## cubic Al [Fm-3m, No. 225], Br bound to a monovacancy, vacancies in equilibrium, under 1 bar of Br2, if no compound forms
PBEsol on rescaled r2SCAN geometries results
remark: not checked against measurements
log10 of the bromine solubility (atoms per host atom) at 100 °C: -23.9
log10 of the bromine solubility (atoms per host atom) at 400 °C: -14.9
log10 of the bromine solubility (atoms per host atom) at 800 °C: -10.7